crystal, space group, case, method, remark, result
HfZrO4, P21, "Ce on Hf's site, an ordered alloy, in the growth that favours it most, with chemical potentials relative to the elements of -8.97 eV for Ce and -9.21 eV for Hf", r²SCAN with HSE06 band edges, not checked against measurements, charge-state 0 formation energy (E_F at the VB maximum) 0.65 eV; charge-state -1 formation energy (E_F at the VB maximum) 4.35 eV; charge-state -3 formation energy (E_F at the VB maximum) 15.06 eV; ΔH_f (E_F = E_VBM + E_g/2) 0.65 eV
substitutional C on the Si site near the SiO₂/4H-SiC(11-20) interface, -, "a-SiO₂ side, 2.1 Å from interface 2, site with 4 O nearest neighbors", hybrid DFT (HSE06), one site in one model, "net spin moment of the cell at charge +2 0.00 μ_B; shortest bond length of the C atom, to O, charge state +2 1.270 Å; partial charge of the carbon atom from intrinsic atomic orbitals, charge state +2 0.83 e"
amorphous 2:3:1 indium-gallium-zinc oxide, -, "Zn atom (bonded to 4 O; 3.82 Å from the defect) at an O vacancy (charge 0; the missing O was bonded to 2 Ga and 1 Zn; nearest metals Ga at 1.6 Å, Ga at 1.7 Å, Zn at 2.7 Å, Ga at 3.4 Å and Zn at 3.5 Å)", DFT (r2SCAN), such values missed their lab check; a learned potential made the glass, ⁶⁷Zn quadrupole coupling constant (C_Q) 34.2 MHz; asymmetry η_Q of the quadrupole coupling tensor 0.57
oxygen interstitial near the heterointerface of an amorphous HfO₂ film on amorphous InGa₃Zn₂O₈, -, "5.9 Å into the amorphous InGa3Zn2O8 from interface 1, bonded to 1 Ga + 1 O + 1 Zn at charge 0, bonded to 3 Ga at charge -2", TASK, one site in one model; a metastable level in HSE06; the defect moves or rebonds away from this site; its depth differs with its charge; the same calculation in HSE06 missed its lab check, (0/-1) charge transition level above the VBM of amorphous InGa₃Zn₂O₈ 1.07 eV
O-vacancy defect near the HfO₂(100) (orthorhombic)/SiO₂ (amorphous) interface, -, "a-SiO₂ side, 4.6 Å from interface 2, site with 2 Si nearest neighbors", TASK, one site in one model; shallow levels aren't counted, q_stable at E_F = E_VBM of orthorhombic HfO₂ 2 e; lowest-energy charge state with the Fermi level at the conduction-band minimum of orthorhombic HfO₂ 0.00 e
"aqueous conversion of [Cd(C2H8N2)2(H2O)2]²⁺ (distorted octahedral, singlet, ligand bound by 4 amine N) to [Cd(C2H8N2)2]²⁺ (tetrahedral, singlet, ligand bound by 4 amine N)", -, "balanced by liquid water; ligand, in any protonation state: ethylenediamine", r²SCAN-D4/SMD//B3LYP-D4 with no outer waters, not checked against measurements, standard-state Gibbs free energy change (25 °C) 5.7 kJ/mol
tantalum hemicarbide, P-3m1, "Rh dissolved, element-rich limits at μ_i = μ_i(pure element) or where a vacancy formation energy reaches zero, other compounds neglected", PBEsol on r²SCAN geometries, the same calculation in r2SCAN missed its lab check, "equilibrium activation energy for diffusion by the Ta vacancy mechanism, relative to its most stable site (Ta-rich limit) 8.36 eV; equilibrium E_a for Ta-vacancy-assisted diffusion from the ground-state site, C-rich 7.36 eV"
OCCH₂CC(O)O* dissociation to CCH₂CC(O)O* + O* at the (100) surface of iridium, -, -, optB88-vdW//rev-vdW-DF2, not checked against measurements, reaction energy at infinite separation of the adsorbed species -0.05 eV
hydroxylated (-111) surface of monoclinic ZrO₂ with 4.5 bridging OH groups per nm², -, "N atom (in C12H29N3Ta; bonded to 2 C and Ta; N-C 1.46 to 1.47 Å, N-Ta 2.02 Å) of the adsorbed product of the step O-H* + Ta(NtBu)(NEt2)3 → O-Ta(NtBu)(NEt2)2* + HNEt2, areal coverage of 0.75 per square nanometer", r²SCAN ΔSCF on r²SCAN+rVV10 geometries, "its lab check passed, but had no case like this; the product may have lower forms", "E_B(N 1s) (adsorbate-free surface E_vac = 0, calibrated to one experimental line) 402.30 eV"
lateral In diffusion within the coincidence-lattice interface of Cu(111) on Ti-terminated TiN(111), -, "4:3 coincidence cell, rotation angle 30°, TiN strained by -2.4% and -2.4%", RPBE, the same calculation in r2SCAN missed its lab check; an idealized interface, relative stability of substitutional In (energy above the lowest-energy In state there) 0.00 eV; energy of the In–vacancy pair on the Cu lattice sites above the In ground-state configuration there 0.48 eV
titanium, P6₃/mmc, substitutional Pb on the Ti site at the maximum of the generalized stacking fault energy (GSFE) curve for 1/3[-12-10] slip on the (10-10) plane, PBEsol on r²SCAN geometries, not checked against measurements, "segregation energy at the site closest to the fault plane (negative = bound) -0.150 eV; minimum segregation energy among sites near the fault, negative if attractive -0.302 eV"
gas-phase dissociative electron attachment e⁻ + RuH(hfac)(CO)2 → RuH(hfac)(CO)⁻ + CO, -, hfac: hexafluoroacetylacetonato, B2GP-PLYP-D3(BJ)//ωB97X-D3(BJ), not checked against measurements, thermodynamic threshold energy at 0 K -0.02 eV
SiH₃CH₃* → CH₃* + SiH₃* on silicon-terminated tetragonal WSi₂(112) with 6.4 preadsorbed Br/nm², -, in-plane cell area 1.24 nm², harmonic transition-state theory on RPBE//rev-vdW-DF2, "the surface itself rearranges; the layer has a lower arrangement that the search missed; the layer rearranges into a higher form than its reference, and a lower one may exist; only an estimate, as no saddle converged; the reactant is unbound in this method, so this means little", log10 of the forward rate constant in s⁻¹ at 200 °C -27.4; log10 of the forward rate constant in s⁻¹ at 300 °C -20.9; log10 of the forward rate constant in s⁻¹ at 400 °C -16.4
MoN, Pnma, Hf on Mo's site, DFT (r2SCAN), "not checked against measurements; the perfect host can distort, which makes this less sure", solution energy of Hf relative to bulk Hf and bulk Mo -1.94 eV
Si monovacancy near the interface between Si₂N₂O and Si(001), -, "5.2 Å into Si from interface 1, 4-fold Si-coordinated site", hybrid DFT (HSE06), one site in one model; one charge is only metastable; a nearby site is lower; a lower state of another sort isn't counted; this method missed its lab check, "vertical charge transition level above the Si VBM (charge +1 → 0) 0.31 eV; relaxation energy after the vertical transition from charge +1 to 0 0.53 eV; mass-weighted atomic displacement on charge capture or emission, ΔQ (+1/0) 6.1 amu^½ Å"
isolated chromium adatom supported on monolayer hexagonal BN, -, -, r²SCAN+rVV10, this method missed its lab check on barriers; the search for paths was incomplete, "ΔE_hop, easy direction 0.022 eV"
surface reaction H₂O* → OH* + H* over Rh(111) at a Me-amd coverage of 2.5 per nm², -, "1.57 nm² cell, Me-amd: N,N'-dimethylacetamidinate", harmonic transition-state theory on RPBE//rev-vdW-DF2, any barrier to entering the layer is left out, "log10 of the reactive uptake coefficient at 300 °C, excluding site blocking by the layer -11.5"
SiH3(NMe2) adsorbed on α-cristobalite SiO2(101) with 4.9 NH2 per nm², -, "coverage 0.61 per nm², intact", r²SCAN+rVV10, "not checked against measurements; the surface is metastable, as it has a lower form", binding energy to the surface (negative if bound) -0.51 eV
unpassivated Al(111) surface, -, "reaction SiH3* → SiH2* + H* (further dissociation; following SiH4 → SiH3* + H*; the grafted Si is bonded to one Al of the surface), A = 1.10 nm² per surface cell", RPBE//r²SCAN+rVV10, not checked against measurements; other bonds change too, energy barrier of the reverse step 0.37 eV
non-crystalline In-Zn oxide of metal composition In:Zn = 1:5, -, "O atom (bonded to 4 Zn at 1.92 to 1.98 Å), pristine, quenched model 3", LAK on r²SCAN geometries, "such values missed their lab check; a learned potential made the glass; the sign means little, as η is near 1", oxygen-17 quadrupolar coupling C_Q -2.14 MHz
non-crystalline In-Zn oxide of metal composition In:Zn = 1:1, -, "In atom (bonded to 6 O; 3.82 Å from the defect) at an O vacancy (charge 0; the missing O was bonded to 2 In and 2 Zn; nearest metals Zn at 1.7 Å, In at 1.8 Å, In at 2.1 Å, Zn at 2.3 Å and Zn at 3.0 Å)", DFT (r2SCAN), "such values missed their lab check, which had only other elements; a learned potential made the glass", ¹¹⁵In C_Q 248 MHz; asymmetry η_Q of the quadrupole coupling tensor 0.37
H-terminated 4H-SiC(000-1) (one H per top C) with 1.0 H per nm² replaced by I, -, surface area of 0.98 nm² per cell, r²SCAN+rVV10, on the hexagonally stacked one of this polytype's two terraces; this method missed its lab check on level shifts, "vacuum-referenced VBM of the slab's upper half -4.57 eV; lowest unoccupied state in the upper half of the slab, referenced to the vacuum level -1.95 eV"
"SiH₂N(CH₃)₂(ads) → SiHN(CH₃)₂(ads) + H(ads) on HfSi(210) (Si termination, b < c < a setting)", -, -, rev-vdW-DF2, -, "TS Si···H distance (bond cleavage) 2.07 Å; magnitude of the imaginary vibrational wavenumber at the saddle point, slab kept rigid 796 cm^-1; net QTAIM charge on the adsorbate in the transition state -0.61 e; ΔE_ZPE‡ for the forward reaction -0.10 eV"
"In₂O₃(111) (bixbyite, clean surface)", -, "C atom (bonded to 3 H and N; C-N 1.44 Å) of intact adsorbed HfCp(NMe2)3, areal coverage of 0.56 per square nanometer", PBEsol ΔSCF on r²SCAN+rVV10 geometries, "not checked against measurements; at best metastable, as a reacted form is lower", C 1s CLS (reference: C bonded to 3 H and 1 N in CpHf(NMe2)3 gas) -0.27 eV
amorphous Ga-Zn oxide (Ga:Zn = 2:1), -, "O atom (bonded to 2 Ga and 1 Zn at 1.81 to 1.93 Å), defect-free, quenched sample 5", r²SCAN with semicore states, such values missed their lab check; a learned potential made the glass, oxygen-17 quadrupolar coupling C_Q 4.90 MHz
a single O adatom on V(110), -, -, transition-state theory on PBEsol, the same calculation in r2SCAN+rVV10 missed its lab check on barriers, jump rate per path along the easiest diffusion direction at 25 °C 2400 s⁻¹; jump rate per path along the easiest diffusion direction at 100 °C 200000 s⁻¹; jump rate per path along the easiest diffusion direction at 250 °C 3e+07 s⁻¹; jump rate per path along the easiest diffusion direction at 400 °C 4.8e+08 s⁻¹
zinc-blende boron phosphide, F-43m, "substitutional chromium impurity at the boron site, q = -1, n_def = 1 × 10²⁰ cm⁻³, no scattering by free carriers", r²SCAN + T-matrix and Boltzmann transport, this method missed its lab check on dopants that give free carriers, average inverse relaxation time for phonon-defect scattering at 1.5 THz (mass term only) 0.065 ns⁻¹; average inverse relaxation time for phonon-defect scattering at 2 THz (mass term only) 0.22 ns⁻¹; average inverse relaxation time for phonon-defect scattering at 3 THz (mass term only) 1.4 ns⁻¹; average inverse relaxation time for phonon-defect scattering at 4 THz (mass term only) 6.8 ns⁻¹; average inverse relaxation time for phonon-defect scattering at 6 THz (mass term only) 130 ns⁻¹; average inverse relaxation time for phonon-defect scattering at 8 THz (mass term only) 82 ns⁻¹
amorphous In-Ga-Zn oxide (In:Ga:Zn = 5:1:6), -, "In atom (bonded to 5 O; 3.81 Å from the defect) at interstitial H (charge +1; as a hydroxyl; nearest metals Zn at 2.5 Å, Zn at 2.5 Å, Zn at 2.5 Å, Zn at 2.6 Å and Zn at 2.8 Å)", DFT (r2SCAN), "not checked against measurements; a learned potential made the glass; includes a lasting rearrangement of the glass; without the cell's charged background, about 0.2 eV higher per unit of positive charge; with the core hole its sign may differ", initial-state In 1s core-level binding energy shift relative to the In average in the defect-free film 0.10 eV; initial-state chemical shift of the In 1s XPS binding energy from the same atom's defect-free value 0.05 eV
AlN(10-10) (clean surface), -, "Si atom (in H2ISi; bonded to 2 H and I, and to N of the surface) of reacted SiH2I2 (split into H2ISi (on Al and N) and I (on Al)), areal coverage of 1.08 per square nanometer", r²SCAN+rVV10, other products may be lower, d_Si-H 1.46 Å; d_Si-I 2.68 Å; silicon–nitrogen bond distance to the surface 1.74 Å; vertical distance above the highest heavy atom of the adsorbate-free surface 1.9 Å
"Ni adatom on bare WC(0001), W-terminated", -, -, RPBE, the same calculation in r2SCAN+rVV10 missed its lab check on barriers, "ΔE_hop, easy direction 0.420 eV"
oxygen vacancy (V_O) in the vicinity of the SiO₂/GaN(1-100) interface, -, "a-SiO₂ side, 4.5 Å from interface 1, site with 2 Si nearest neighbors", TASK, one site in one model; a metastable level in HSE06; the same calculation in HSE06 missed its lab check, thermodynamic charge-state transition energy (+1/0) from the valence band top of GaN 0.09 eV
(0001)-oriented wurtzite ZnO between short-circuited carbon-terminated TaC(111) electrodes, -, "thickness 8 cation planes, B1-TaC strained in plane to the ferroelectric, atomically sharp interfaces, monodomain", r²SCAN+rVV10, "not checked against measurements; carriers spilled into the film in r2SCAN+rVV10, so barriers and fields reflect a pinned band edge, not the interface", "normal component of the zero-field polarization for the geometry of the film's central layers, measured from the centrosymmetric layered hexagonal structure 90.1 μC/cm2; D-field in the middle of the film 94.6 μC/cm2"